DFT results

Within r²SCAN, TlNaO2 (#166) is found to have a calculated least direct gap of 1.15 eV and a calculated band gap with spin-orbit coupling of 1.00 eV.

lithium orthoplumbate (Li4PbO4) (#63) was studied in r²SCAN, where its calculated least direct gap equals 1.95 eV and its calculated band gap with spin-orbit coupling equals 1.96 eV.

Within r²SCAN, NiSrC2 (#38) is found to have a calculated least direct gap of 0.48 eV.

Within r²SCAN, ScCuBi2S5 (#36) is found to have a calculated least direct gap of 1.07 eV and a calculated band gap with spin-orbit coupling of 0.75 eV.